DFT results

PBEsol (partly with r2SCAN force constants) + T-matrix and Boltzmann transport predicts that interstitial F in BN (F-43m) (charge +1, no free-carrier scattering, 1e20 defects/cm³, 300 K, relaxation-time approximation) (remark: the same calculation in r2SCAN missed its lab check on dopants that give free carriers; the defect's scattering is probably a little low; from a small supercell, whose images affect the defect strongly) has a cut-off frequency below which phonon modes account for 50% of the lattice heat conduction of 8.1 THz and a MFP below which phonons contribute 50% of the lattice thermal conductivity of 290 nm. PBEsol (partly with r2SCAN force constants) + T-matrix and Boltzmann transport predicts that Nb on C's site in 3C-SiC (F-43m) (charge +1, Nb relaxed off the site, no free-carrier scattering, 1e20 defects/cm³, 300 K, relaxation-time approximation) (remark: the same calculation in r2SCAN missed its lab check on dopants that give free carriers; the defect's scattering is probably a little low; may not be converged in the phonon mesh; from a small supercell, whose images affect the defect strongly) has a cut-off frequency below which phonon modes account for 50% of the lattice heat conduction of 1.8 THz and a MFP below which phonons contribute 50% of the lattice thermal conductivity of 2600 nm. HSE06 (partly with r2SCAN force constants) + T-matrix and Boltzmann transport predicts that a selenium-on-nitrogen substitution (SeN) in β-N₄Si₃ (N 2c site on the threefold axis, charge state +1, free-carrier scattering neglected, defect concentration 1 × 10²⁰ cm⁻³, 300 K, RTA) (remark: the same calculation in r2SCAN missed its lab check on dopants that give free carriers; the defect's scattering is probably a little low; this method makes the pure crystal's conductivity far too high) has a cut-off frequency below which phonon modes account for 50% of the lattice heat conduction of 4.2 THz and a MFP below which phonons contribute 50% of the lattice thermal conductivity of 110 nm. r2SCAN + T-matrix and Boltzmann transport gives a carbon-on-germanium substitution (CGe) in zinc-blende GeSi (RTA, T = 300 K, defect concentration 1×10²⁰ cm⁻³, charge state 0, ordered model) (remark: this method missed its lab check; the real, disordered material conducts heat much less well) a cut-off frequency below which phonon modes account for 50% of the lattice heat conduction of 1.7 THz and a MFP below which phonons contribute 50% of the lattice thermal conductivity of 940 nm. r2SCAN + T-matrix and Boltzmann transport predicts that interstitial Ni in wurtzite AlN (P63mc) (charge +2, 2 unpaired electrons, no free-carrier scattering, 1e20 defects/cm³, 300 K, relaxation-time approximation) (remark: this method missed its lab check on dopants that give free carriers; the defect's scattering is probably a little low; leaves out scattering by the defect's spin or reorientation) has a cut-off frequency below which phonon modes account for 50% of the lattice heat conduction of 3.3 THz and a MFP below which phonons contribute 50% of the lattice thermal conductivity of 560 nm. r2SCAN + T-matrix and Boltzmann transport predicts that an oxygen interstitial defect (Oᵢ) in zinc-blende AsGa (defect charge q = 0, n_def = 1 × 10^20 cm^-3, T = 300 K, RTA solution) (remark: this method missed its lab check; rough, as an atom is too loosely held to be harmonic; its structure depends on the supercell's size) has a cut-off frequency below which phonon modes account for 50% of the lattice heat conduction of 1.6 THz and a MFP below which phonons contribute 50% of the lattice thermal conductivity of 170 nm. r2SCAN + T-matrix and Boltzmann transport gives gold on a lattice site (AuC) in cubic diamond (C) (charge q = 0, 2S = 3, n_def = 1×10²⁰ cm⁻³, T = 300 K, BTE-RTA) (remark: this method missed its lab check; leaves out scattering by the defect's spin or reorientation) a cut-off frequency below which phonon modes account for 50% of the lattice heat conduction of 13 THz and a MFP below which phonons contribute 50% of the lattice thermal conductivity of 150 nm. HSE06 (partly with r2SCAN force constants) + T-matrix and Boltzmann transport predicts that an oxygen-on-phosphorus substitution (OP) in zinc-blende InP (F4̄3m) (defect charge -1, conc. 1E20 cm-3, temp. 300 K, relaxation-time approx., w/o free-carrier scattering) (remark: the same calculation in r2SCAN missed its lab check on dopants that give free carriers; the defect's scattering is probably a little low; from a small supercell, whose images affect the defect strongly) has a cut-off frequency below which phonon modes account for 50% of the lattice heat conduction of 1.2 THz and a MFP below which phonons contribute 50% of the lattice thermal conductivity of 380 nm. r2SCAN + T-matrix and Boltzmann transport gives interstitial P in diamond-cubic Ge (Fd-3m) (charge +1, no free-carrier scattering, 1e20 defects/cm³, 300 K, relaxation-time approximation) (remark: this method missed its lab check on dopants that give free carriers) a cut-off frequency below which phonon modes account for 50% of the lattice heat conduction of 2.3 THz and a MFP below which phonons contribute 50% of the lattice thermal conductivity of 52 nm. r2SCAN + T-matrix and Boltzmann transport gives a carbon-on-oxygen substitution (CO) in m-HfO₂ (O site with CN = 3, q = -2, defect conc. 1E20/cm3, T = 300 K, relaxation-time approx., excl. free-carrier scattering) (remark: this method missed its lab check on dopants that give free carriers; the defect's scattering is probably a little low; the host's anharmonic force constants fit less well than usual) a cut-off frequency below which phonon modes account for 50% of the lattice heat conduction of 2.2 THz and a MFP below which phonons contribute 50% of the lattice thermal conductivity of 38 nm. PBEsol (partly with r2SCAN force constants) + T-matrix and Boltzmann transport gives B on Be's site in wurtzite BeO (P63mc) (charge +1, no free-carrier scattering, 1e20 defects/cm³, 300 K, relaxation-time approximation) (remark: the same calculation in r2SCAN missed its lab check on dopants that give free carriers; the defect's scattering is probably a little low) a cut-off frequency below which phonon modes account for 50% of the lattice heat conduction of 8.3 THz and a MFP below which phonons contribute 50% of the lattice thermal conductivity of 80 nm. PBEsol (partly with r2SCAN force constants) + T-matrix and Boltzmann transport gives a sodium-on-gallium substitution (NaGa) in corundum-type Ga₂O₃ (defect charge -2, conc. 1E20 cm-3, temp. 300 K, relaxation-time approx., w/o free-carrier scattering) (remark: the same calculation in r2SCAN missed its lab check on dopants that give free carriers; the defect's scattering is probably a little low) a cut-off frequency below which phonon modes account for 50% of the lattice heat conduction of 2.4 THz and a MFP below which phonons contribute 50% of the lattice thermal conductivity of 66 nm. PBEsol (partly with r2SCAN force constants) + T-matrix and Boltzmann transport predicts that In on B's site in zinc-blende BP (F-43m) (neutral, 1e20 defects/cm³, 300 K, relaxation-time approximation) (remark: the same calculation in r2SCAN missed its lab check; from a small supercell, whose images affect the defect strongly) has a cut-off frequency below which phonon modes account for 50% of the lattice heat conduction of 5.6 THz and a MFP below which phonons contribute 50% of the lattice thermal conductivity of 110 nm. r2SCAN + T-matrix and Boltzmann transport predicts that a hydrogen interstitial defect (Hᵢ) in zinc-blende AlAs (F4̄3m) (defect charge -1, conc. 1E20 cm-3, temp. 300 K, relaxation-time approx., w/o free-carrier scattering) (remark: this method missed its lab check on dopants that give free carriers; the defect's scattering is probably a little low) has a cut-off frequency below which phonon modes account for 50% of the lattice heat conduction of 1.7 THz and a MFP below which phonons contribute 50% of the lattice thermal conductivity of 380 nm. r2SCAN + T-matrix and Boltzmann transport gives Zr on Mg's site in MgO (Fm-3m) (charge +2, no free-carrier scattering, 1e20 defects/cm³, 300 K, relaxation-time approximation) (remark: this method missed its lab check on dopants that give free carriers; the defect's scattering is probably a little low) a cut-off frequency below which phonon modes account for 50% of the lattice heat conduction of 6.0 THz and a MFP below which phonons contribute 50% of the lattice thermal conductivity of 28 nm. PBEsol (partly with r2SCAN force constants) + T-matrix and Boltzmann transport gives an antimony-on-tin substitution (SbSn) in tetragonal rutile O₂Sn (defect charge +1, conc. 1E20 cm-3, temp. 300 K, relaxation-time approx., w/o free-carrier scattering) (remark: the same calculation in r2SCAN missed its lab check on dopants that give free carriers; the defect's scattering is probably a little low) a cut-off frequency below which phonon modes account for 50% of the lattice heat conduction of 2.9 THz and a MFP below which phonons contribute 50% of the lattice thermal conductivity of 66 nm.